{"formula": "B2 IrAl", "sg": "Pm3̄m, #221", "case": "under an applied pressure of 2 GPa", "xc": "DFT-LDA", "remark": "doubtful", "density of states within about 0.2 eV of the Fermi level [states/eV per atom]": 0.255}
{"formula": "PdTi", "sg": "Pm3̄m, #221", "case": "lattice fixed to that of CoTi", "xc": "DFT (PBE)", "density of states within about 0.2 eV of the Fermi level [states/eV per atom]": 1.345, "mean Fermi velocity [10⁵ m/s]": 4.191, "elastic constant C11 [GPa]": 255.2, "elastic constant C12 [GPa]": 358.6, "elastic constant C44 [GPa]": 90.60}
{"formula": "Ge3Si2C3", "sg": "Pm", "xc": "DFT-LDA", "density of states within about 0.2 eV of the Fermi level [states/eV per atom]": 0.059}
{"formula": "MnFe₇N₂", "sg": "P4/mmm, #123", "xc": "DFT (PBE)", "density of states within about 0.2 eV of the Fermi level [states/eV per atom]": 0.970, "spin polarisation near the Fermi level [%]": -42.67, "largest spin moment on one atom [μB]": 3.608}
{"formula": "AgCo", "sg": "R3̄m, #166", "case": "lattice fixed to that of RhCo", "xc": "DFT (PBEsol)", "density of states within about 0.2 eV of the Fermi level [states/eV per atom]": 1.103, "mean Fermi velocity [10⁵ m/s]": 3.272, "spin polarisation near the Fermi level [%]": -74.12, "largest spin moment on one atom [μB]": 1.686}
{"formula": "Tl₄C₃", "sg": "R3̄m, #166", "xc": "PW91", "density of states within about 0.2 eV of the Fermi level [states/eV per atom]": 0.182}
{"formula": "B2 YRh", "case": "uniaxial [001] strain of -2.25%", "xc": "DFT-LDA", "density of states within about 0.2 eV of the Fermi level [states/eV per atom]": 0.496, "energy relative to the unstrained cell [meV/atom]": 1.289, "uniaxial stress, positive in tension [GPa]": -1.851}
{"formula": "LaRu₃Si₂", "sg": "P6/mmm, #191", "case": "(0001) biaxial strain, ε = +2.4%", "xc": "DFT-LDA", "density of states within about 0.2 eV of the Fermi level [states/eV per atom]": 0.817}
{"formula": "MnNi₂Zn", "sg": "Pmmm, #47", "xc": "r2SCAN meta-GGA", "density of states within about 0.2 eV of the Fermi level [states/eV per atom]": 0.345, "mean Fermi velocity [10⁵ m/s]": 5.971, "spin polarisation near the Fermi level [%]": 0.93, "largest spin moment on one atom [μB]": 3.824}
{"formula": "CdMnTe₂", "sg": "P3̄m1, #164", "xc": "DFT (PBE)", "density of states within about 0.2 eV of the Fermi level [states/eV per atom]": 0.406, "mean Fermi velocity [10⁵ m/s]": 3.793, "spin polarisation near the Fermi level [%]": -5.45, "largest spin moment on one atom [μB]": 4.121}
{"formula": "RuCoIrSi₆", "sg": "Imm2, #44", "xc": "DFT (PBE)", "density of states within about 0.2 eV of the Fermi level [states/eV per atom]": 0.346}
{"formula": "In₃AlN₂Sb₂", "sg": "Cmm2, #35", "case": "under an applied pressure of 3 GPa", "xc": "WC", "density of states within about 0.2 eV of the Fermi level [states/eV per atom]": 0.261}
{"formula": "Au₄PO₄Br", "sg": "C2/m, #12", "xc": "DFT (PBEsol)", "density of states within about 0.2 eV of the Fermi level [states/eV per atom]": 0.574}
{"formula": "InAl₃C₃", "sg": "P6̄m2, #187", "case": "uniaxial [11̄00] strain of +0.75%", "xc": "DFT (PBE)", "density of states within about 0.2 eV of the Fermi level [states/eV per atom]": 0.278, "energy relative to the unstrained cell [meV/atom]": 0.315, "uniaxial stress, positive in tension [GPa]": 1.087}
{"formula": "VPtSe₄", "sg": "P2/m, #10", "xc": "PBE+D3(BJ)", "density of states within about 0.2 eV of the Fermi level [states/eV per atom]": 0.501, "spin polarisation near the Fermi level [%]": 60.10, "largest spin moment on one atom [μB]": 1.339}
{"formula": "LaIrGe₃", "sg": "I4mm, #107", "xc": "DFT (PBE)", "density of states within about 0.2 eV of the Fermi level [states/eV per atom]": 0.301, "Drude plasma energy (mean over directions) [eV]": 3.602, "Drude plasma energy (in the basal plane) [eV]": 3.435, "Drude plasma energy (along c) [eV]": 3.913, "resistivity times mean free path, ρλ (mean over directions) [10⁻¹⁶ Ω m²]": 22.30, "resistivity times mean free path, ρλ (in the basal plane) [10⁻¹⁶ Ω m²]": 25.10}
{"formula": "face-centered cubic tantalum", "xc": "r2SCAN meta-GGA", "density of states within about 0.2 eV of the Fermi level [states/eV per atom]": 1.100, "mean Fermi velocity [10⁵ m/s]": 5.859}
{"formula": "Pt₅Rh₃", "sg": "I4/mmm, #139", "case": "(001) biaxial strain, ε = +0.5%", "xc": "DFT (PBEsol)", "density of states within about 0.2 eV of the Fermi level [states/eV per atom]": 1.754, "energy relative to the unstrained cell [meV/atom]": 0.797, "mean in-plane stress, positive in tension [GPa]": 1.766}
{"formula": "ZrTi₃Si₃Ge", "sg": "Pm, #6", "xc": "DFT-LDA", "density of states within about 0.2 eV of the Fermi level [states/eV per atom]": 0.387}
{"formula": "SnSi₃", "sg": "Pmma, #51", "case": "+4.5% strain along the [010] axis, no transverse cell relaxation", "xc": "DFT (PBE)", "remark": "doubtful: the k-mesh, or the interpolation on it, may be too coarse", "density of states within about 0.2 eV of the Fermi level [states/eV per atom]": 0.177}
{"formula": "L10 AgAu", "sg": "P4/mmm, #123", "case": "uniaxial [100] strain of +2%", "xc": "r2SCAN meta-GGA", "density of states within about 0.2 eV of the Fermi level [states/eV per atom]": 0.273, "mean Fermi velocity [10⁵ m/s]": 13.08, "energy relative to the unstrained cell [meV/atom]": 1.096, "uniaxial stress, positive in tension [GPa]": 1.016}
{"formula": "rock-salt VN", "sg": "Fm-3m", "xc": "DFT (PBE)", "density of states within about 0.2 eV of the Fermi level [states/eV per atom]": 0.874, "mean Fermi velocity [10⁵ m/s]": 4.254}
{"formula": "CaZrPt₆B", "sg": "P4mm, #99", "xc": "LAK", "density of states within about 0.2 eV of the Fermi level [states/eV per atom]": 0.247}
{"formula": "Ti₂SiGe", "sg": "P6̄m2, #187", "case": "(112̄0)-plane biaxial strain: +2%, cell clamped out of plane", "xc": "DFT (PBEsol)", "remark": "doubtful", "density of states within about 0.2 eV of the Fermi level [states/eV per atom]": 0.528}